Fe5Co6Al, (001) film, about 12 Å thick ({110} on the underlying cubic axes); hybrid DFT (HSE06); calculated band-gap energy 0.00 eV
LaPd5Al2 (I4/mmm); DFT-PBEsol (remark: without LO-TO splitting); highest Γ-point phonon frequency 331 cm⁻¹
orthorhombic perovskite CuSeO3, tellurium at the selenium position (Te_Se), 12.5% Te-doped; DFT (r2SCAN); calculated maximum gap around the Fermi energy 2.305 eV; calculated HOMO-LUMO gap 0.999 eV; vs experiment: undoped CuSeO3 (phase not stated): band gap 3.9 eV
tetragonal MnFeGa (I4mm), (110) facet, slab thickness = 3.7 Å; DFT (r2SCAN); DOS within ~0.2 eV of EF 0.587 states/eV per atom; near-EF spin polarization -19.79 %; max. atomic spin moment ms 4.097 μB